Task: estimate the r²SCAN result for a (110) slab of tantalum ruthenium boride Ta3Ru5B2 (P4/mbm, no. 127) (top layer a half layer of Ru, then Ta2Ru2B2).
Answer: vacuum work function 4.15 eV

Task: estimate the r²SCAN with HSE06 band edges result for interstitial F in SrAlF5 (P21/c).
Answer: charge-state transition level (0/+1) referenced to the VBM 0.79 eV, charge-state transition level (0/+1) under the CBM 9.03 eV, charge-state transition level (−1/0) referenced to the VBM 3.02 eV and charge-state transition level (−1/0) under the CBM 6.80 eV